DD-PBE0 on HSE06 geometries predicts that the Si$_{Zr}$-C$_{O}$ complex in monoclinic ZrO$_2$ (charge +1, spin 1/2, on the O site with 4 Zr at a mean 2.21 Å, about C1 symmetry, nucleus: O with 3 Zr at 2.07 to 2.14 Å, 2.74 Å from the atom with the most spin) (remark: this charge is never the stable one) has a ¹⁷O hyperfine coupling (A$_{xx}$ + A$_{yy}$ + A$_{zz}$)/3 of -13.8 MHz, an anisotropic ¹⁷O hyperfine coupling constant b (A∥ = a + 2b) of -3.43 MHz, a ¹⁷O quadrupolar coupling constant C$_Q$ of -1.07 MHz and a spin density integrated over the atom's Voronoi cell of 0.024 electrons.